First-principles data

We ran r2SCAN meta-GGA on MnAmOTe2 in C2/m, No. 12 and found that its electrons per atom (filled shells, Mn 3d) is 5.4, its band centre from the Fermi level (filled shells, Mn 3d) is -3.54 eV, its electrons per atom (filled shells, Am 6d) is 1.6, its band centre from the Fermi level (filled shells, Am 6d) is -4.54 eV, its electrons per atom (filled shells, Am 5f) is 6.5 and its band centre from the Fermi level (filled shells, Am 5f) is -0.67 eV.
We ran r2SCAN+rVV10 on SbBO3 in Cc, No. 9 and found that its electrons per atom (filled shells, Sb 5s) is 1.6, its band centre from the valence band top (filled shells, Sb 5s) is -5.74 eV, its electrons per atom (filled shells, Sb 5p) is 1.4, its band centre from the valence band top (filled shells, Sb 5p) is -4.04 eV, its electrons per atom (filled shells, B 2p) is 1.1 and its band centre from the valence band top (filled shells, B 2p) is -5.29 eV.
We ran r2SCAN meta-GGA on Zr6As2O in C2/m, No. 12 and found that its electrons per atom (filled shells, O 2p) is 4.8 and its band centre from the Fermi level (filled shells, O 2p) is -7.09 eV.
We ran r2SCAN meta-GGA on LuTiGe in P4/nmm, No. 129 and found that its electrons per atom (filled shells, Lu 5d) is 2.1, its band centre from the Fermi level (filled shells, Lu 5d) is -2.29 eV, its electrons per atom (filled shells, Lu 4f) is 14, its band centre from the Fermi level (filled shells, Lu 4f) is -4.83 eV, its electrons per atom (filled shells, Ti 3d) is 2.9 and its band centre from the Fermi level (filled shells, Ti 3d) is -1.46 eV.